Computed values

a-InGaZnO₄ obtained at a quenching rate of 270 K ps⁻¹, Ga atom (bonded to 4 O; 3.83 Å from the defect) at an O vacancy holding two H (charge 0; as two H on metals; the missing O was bonded to 3 Zn; nearest metals Zn at 1.6 Å, Zn at 2.1 Å, Zn at 2.3 Å, Zn at 3.1 Å and In at 3.7 Å); r2SCAN (remark: such values missed their lab check; a learned potential made the glass); quadrupole coupling C_Q of ⁷¹Ga: 11.9 MHz; field-gradient asymmetry η: 0.71
amorphous-phase Ga₂O₃, Ga atom (bonded to 4 O; 3.42 Å from the defect) at an O vacancy (charge 0; the missing O was bonded to 3 Ga; nearest metals Ga at 1.4 Å, Ga at 1.6 Å, Ga at 2.1 Å, Ga at 3.0 Å and Ga at 3.4 Å); r2SCAN (remark: such values missed their lab check; a learned potential made the glass); quadrupole coupling C_Q of ⁷¹Ga: -13.3 MHz; field-gradient asymmetry η: 0.30